HfO2 (space group Pca21), Ti on Hf's site next to Y on Hf's site, charge 0, spin 1/2, about C1 symmetry, nucleus: Hf with 7 O at 2.04 to 2.22 Å, 3.19 Å from the atom with the most spin / HSE06 (remark: hardly checked against measurements for such a metal; a lower, rearranged state exists; the electron may be partly the host's own; the isotropic part lacks core polarization) / hafnium-177 hyperfine interaction tensor eigenvalue closest to zero -5.12 MHz / principal component of A(¹⁷⁷Hf) with the second-largest magnitude -5.45 MHz / hafnium-177 hyperfine interaction tensor eigenvalue farthest from zero -5.87 MHz